| compound | symmetry | functional | calculated energy band gap [eV] |
|---|---|---|---|
| CaSeF<sub>6</sub> | C2/m | DFT (PBEsol) | 4.59 |
| CdMg<sub>5</sub> | Amm2 | HSEsol | 0.00 |